{"compound": "dissociation of adsorbed MoF₆ into adsorbed MoF₅ and F on NH-precovered Mo(110) (10.7 NH per nm²)", "system": "1.12 nm² of surface per periodic cell", "method": "r2SCAN+rVV10//rev-vdW-DF2", "remark": "the same calculation in rev-vdW-DF2 missed its lab check on clean surfaces' barriers; DFT didn't follow the whole path", "activation energy from the adsorbed reactant [eV]": 0.74}
{"compound": "reaction Ru(EtCp)(dmpd)* → Ru(cyclo[C(CHCH3)CHCHCHCH])(dmpd)* + H* on Ru(0001) precovered with 0.6 (EtCp) per nm²", "system": "1.59 nm² cell, dmpd: 2,4-dimethylpentadienyl", "method": "rev-vdW-DF2", "remark": "this method missed its lab check on clean surfaces' barriers", "activation energy from the adsorbed reactant [eV]": 0.38, "transition-state destabilization relative to the clean surface, both energies referenced to the gas (positive = less stable) [eV]": 0.30}
{"compound": "Ta(NH₃)I₂* → Ta(NH₃)I* + I* on the N-terminated ε-TaN(10-11) surface", "method": "r2SCAN+rVV10//rev-vdW-DF2", "remark": "the same calculation in rev-vdW-DF2 missed its lab check", "activation energy from the adsorbed reactant [eV]": 0.05}
{"compound": "the reaction cyclo[CH(O)CHCH2CH2CHCH]* → chd* + O* on Ir(111)", "system": "chd: 1,3-cyclohexadiene", "method": "optB88-vdW//rev-vdW-DF2", "remark": "the same calculation in rev-vdW-DF2 missed its lab check", "activation energy from the adsorbed reactant [eV]": 0.99}
{"compound": "the reaction SiF2N(CH3)2* → N(CH3)2* + SiF2* on Si-terminated tetragonal WSi2(112)", "method": "optB88-vdW//rev-vdW-DF2", "remark": "the same calculation in rev-vdW-DF2 missed its lab check", "activation energy from the adsorbed reactant [eV]": 0.64}
{"compound": "elementary step SiBr₃Cl* → SiBr₃* + Cl* over the silicon-terminated (021) facet of C49-phase TiSi₂ (axis convention a < c < b)", "method": "RPBE//rev-vdW-DF2", "remark": "the reactant is unbound in this method, so this means little", "activation energy from the adsorbed reactant [eV]": 0.89}
{"compound": "reaction TiCpCl* → Ti(Cp)* + Cl* on Al-terminated Al3Ti(110)", "method": "optB88-vdW//rev-vdW-DF2", "remark": "the same calculation in rev-vdW-DF2 missed its lab check", "activation energy from the adsorbed reactant [eV]": 0.36}
{"compound": "reaction Ni(CH2CHCH2)(Cp)* → Ni(CH2CHCH)(Cp)* + H* on Ni/Si-terminated NiSi(111)", "method": "r2SCAN+rVV10//rev-vdW-DF2", "remark": "the same calculation in rev-vdW-DF2 missed its lab check", "activation energy from the adsorbed reactant [eV]": 1.25, "E_TS relative to the gas-phase reactant [eV]": -0.90}
{"compound": "dissociation of adsorbed HCOOH into adsorbed HCOO and H on CO-precovered Rh(111) (6.0 CO per nm²)", "system": "1.01 nm² of surface per periodic cell", "method": "rev-vdW-DF2", "remark": "this method missed its lab check on clean surfaces' barriers", "activation energy from the adsorbed reactant [eV]": 0.59, "reverse activation barrier from the separately adsorbed products [eV]": 0.98}
{"compound": "C₂H₅* ⟶ CH₃CH* + H* at the Ni-terminated (100) facet of δ-phase Ni₂Si (lattice constants b < a < c)", "method": "rev-vdW-DF2", "remark": "this method missed its lab check", "activation energy from the adsorbed reactant [eV]": 0.67}
{"compound": "the reaction CH3CCHC(CH3)O* → CH3CCHCCH3* + O* on Al/Ni-terminated NiAl(110)", "method": "rev-vdW-DF2", "remark": "this method missed its lab check", "activation energy from the adsorbed reactant [eV]": 0.40}
{"compound": "reaction cyclo[C(CCH2)CCHCHCH]* → cyclo[CCCHCHCH]* + CH2C* on Ru/Si-terminated CsCl-type RuSi(110)", "method": "rev-vdW-DF2", "remark": "this method missed its lab check", "activation energy from the adsorbed reactant [eV]": 1.66}
{"compound": "the reaction cyclo[CH(Si)CHCHCHCH]* → (Cp)* + Si* on Co/Si-terminated CoSi(100)", "method": "RPBE//rev-vdW-DF2", "activation energy from the adsorbed reactant [eV]": 0.21}
{"compound": "cleavage of Al(CH₃)₂F* into Al(CH₃)F* and CH₃* on γ-TiAl(110) terminated by Al", "method": "rev-vdW-DF2", "remark": "this method missed its lab check", "activation energy from the adsorbed reactant [eV]": 0.06, "E_TS relative to the gas-phase reactant [eV]": -1.33}
{"compound": "the reaction Cu(P(CH3)3)(Cp)* → Cu(cyclo[CCHCHCHCH])(P(CH3)3)* + H* on Al-terminated θ-CuAl2(001)", "method": "rev-vdW-DF2", "remark": "this method missed its lab check", "activation energy from the adsorbed reactant [eV]": 1.05, "E_TS relative to the gas-phase reactant [eV]": -0.72}
{"compound": "the reaction CH3CH2CH2* → CH3CH2CH* + H* on Si-terminated IrSi(011) (axes b < a < c)", "method": "r2SCAN+rVV10//rev-vdW-DF2", "remark": "the same calculation in rev-vdW-DF2 missed its lab check", "activation energy from the adsorbed reactant [eV]": 1.01}
{"compound": "reaction AlH2(iPr-amd)* → AlH(iPr-amd)* + H* on Cu(111)", "system": "iPr-amd: N,N'-diisopropylacetamidinate", "method": "r2SCAN+rVV10//rev-vdW-DF2", "remark": "the same calculation in rev-vdW-DF2 missed its lab check", "activation energy from the adsorbed reactant [eV]": 0.00, "E_TS relative to the gas-phase reactant [eV]": -2.27}
{"compound": "the reaction Al(CH3)ClI* → Al(CH3)Cl* + I* on Al-terminated Al3Ta(110)", "method": "rev-vdW-DF2", "remark": "this method missed its lab check", "activation energy from the adsorbed reactant [eV]": 0.35, "E_TS relative to the gas-phase reactant [eV]": -1.76}
{"compound": "NH₂(ad) → NH(ad) + H(ad) on β-Mo₂N(001) (Mo/N-terminated)", "method": "rev-vdW-DF2", "remark": "this method missed its lab check", "activation energy from the adsorbed reactant [eV]": 1.10}
{"compound": "reaction SiH2I2* → SiH2I* + I* on Si-terminated PtSi(011) (axes b < a < c) precovered with 6.3 Cl per nm²", "system": "1.58 nm² of surface per periodic cell", "method": "RPBE//rev-vdW-DF2", "remark": "the surface itself rearranges; the barrier may be too high, as the path starts above the reactants' lowest state; the layer rearranges into a higher form than its reference, and a lower one may exist; the reactant is unbound in this method, so this means little", "activation energy from the adsorbed reactant [eV]": 2.82}
{"compound": "CHC* → CH* + C* on Si-terminated TaSi₂(10-12)", "method": "optB88-vdW//rev-vdW-DF2", "remark": "the same calculation in rev-vdW-DF2 missed its lab check", "activation energy from the adsorbed reactant [eV]": 1.13}
{"compound": "formation of surface-bound C₆H₆ and H from adsorbed cyclo[CH₂CHCHCHCHCH] on Co(0001)", "method": "optB88-vdW//rev-vdW-DF2", "remark": "the same calculation in rev-vdW-DF2 missed its lab check", "activation energy from the adsorbed reactant [eV]": 0.50}